First-principles data

AM05 predicts that K2H2Te (C2/c) has an elastic-constant Debye temperature TD of 180.2 K.

r2SCAN gives Y2AuIr (Fm-3m) an average volume per atom of 21.4 Å³/atom.

r2SCAN+D3(BJ) gives ZnGa2S4 (P-3m1) (at a pressure of 4 GPa) a mh* (harmonic average over directions) of 0.568 mₑ.

PBEsol+SOC predicts that Be8HfTi3 (Fmmm) has a density of states within about 0.4 eV of the Fermi energy of 0.619 states/eV per atom.